orthorhombic intermetallic Lu₄NiGa (space group Imm2, no. 44), without spin polarization by DFT-r2SCAN => formation enthalpy -0.4 eV/atom
CrF2 (space group P21/c) by r2SCAN+U => largest site-resolved magnetic moment 3.12 μ_B, magnetisation μ0M 1.19 T, energy gain of the FM state over the most stable alternative spin configuration 2.3 meV per magnetic atom [measured: ordered moment 4 μB (distorted rutile, for Cr)]
Zr3MnN (space group Pm-3m) by DFT-r2SCAN => formation enthalpy -0.8 eV/atom
rhombohedral RbSb₂O₃I (space group R3m, no. 160) by r2SCAN+rVV10 => formation enthalpy -1.5 eV/atom
tetragonal lithium beryllium titanium oxide Li₂BeTiO₄ (space group I4̄, no. 82) by DFT-r2SCAN => calculated minimum direct band gap 5.49 eV
monoclinic RbOsOF₄ (space group C2/m, no. 12) by r2SCAN+rVV10 => net magnetic moment μ 0.0 Bohr magnetons per atom
CeFe4Pd11 (space group C2/m) by DFT-PBE => largest site-resolved magnetic moment 3.33 μ_B, magnetisation μ0M 0.00 T, magnitude of the spin polarization at the Fermi level 0.0 %, energy gain of the FM state over the most stable alternative spin configuration -6 meV per magnetic atom
C40 vanadium disilicide, without spin polarization by DFT-r2SCAN => mass density 4.75 g/cm³, atomisation energy per atom 5.13 eV/atom, N(EF) 0.63 per eV per atom [measured: VSi2 (hexagonal, P6222): density 4.5 g/cm³]